DFT results

Calculations on tetragonal TiTa2Nb2N5 (I4/mmm, #139) with PBEsol yield an electronic DOS in a window of about ±0.4 eV centered on the Fermi energy of 0.453 states/eV per atom.